Simulation summary

O interstitial near the Al2O3/GaN(0001) interface, 5.4 Å into the GaN from interface 2, the N face, (000-1), of GaN against Al2O3, bonded to 4 Ga at charge +2, bonded to 2 Ga + 1 N at charge 0 / r²SCAN (remark: one site in one model; includes a wider rearrangement of the stack; the defect moves or rebonds away from this site; the same calculation in HSE06 missed its lab check) / U_eff (q = +1): 0.29 eV
MgO, B_Mg–B_Mg, charge 0, atom: Mg with 6 O at 1.97 to 2.13 Å and 1 B at 2.48 Å, 2.5 Å from the defect / r²SCAN (remark: leaves out electrons in basins with no nucleus) / QTAIM atomic charge of Mg in the ground state: 1.66 e / change in Mg Bader charge relative to the perfect crystal: -0.01 e
amorphous oxide of In and Ga in the atomic ratio 1:5, O atom (bonded to 3 Ga at 1.84 to 1.97 Å), defect-free, quenched sample 3 / LAK on r2SCAN geometries (remark: such values missed their lab check; a learned potential made the glass) / C_Q (e²qQ/h) of ¹⁷O: 4.89 MHz
Pt on Si's site with added H near the interface of SiO2 on Si(001), 3.6 Å into the Si from interface 1 / HSE06 (remark: one site in one model) / net spin magnetic moment in charge state +1: 0.00 Bohr magnetons
reaction Rh(EtCp)(cod)* + O* → Rh(cyclo[C(CHCH3)CHCHCHCH])(cod)* + OH* on Rh(211) precovered with 7.9 O per nm², 1.78 nm² cell, cod: 1,5-cyclooctadiene / optB88-vdW//rev-vdW-DF2 (remark: the same calculation in rev-vdW-DF2 missed its lab check on clean surfaces' barriers; the layer rearranges into a higher form than its reference, and a lower one may exist; it binds differently on the clean surface; the clean surface's cell may differ in width) / ΔEa,app (covered − clean), with gas-phase reference states: 2.17 eV
H abstraction from BH3* forming BH2* and H* on Mo(110) functionalized with 2.3 acac per nm², 1.75 nm² cell, acac: acetylacetonate / rev-vdW-DF2 (remark: this method missed its lab check on clean surfaces' barriers; the layer rearranges into a higher form than its reference, and a lower one may exist; the layer has a lower arrangement that the search missed; the barrier may be too high, as the path starts above the reactants' lowest state) / transition-state energy relative to the separately adsorbed products: 0.48 eV
16-formula-unit rock-salt MgO supercell with 1 Ti_Mg and 2 Li_Mg, lowest arrangement found, stress-free, space group I4/mmm / PBEsol (remark: not checked against measurements) / calculated energy gap: 3.14 eV
Zr in place of one Si atom 1.4 Å below the Si-terminated MnP-type RhSi(011) surface, axes b < a < c / r2SCAN+rVV10 on rescaled rev-vdW-DF2 geometries (remark: the same calculation in rev-vdW-DF2 missed its lab check on pure metals; a whole plane shifted sideways, so it may depend on the slab's size) / ΔE_sub (Zr from Zr(s), Si to Si(s)): 1.33 eV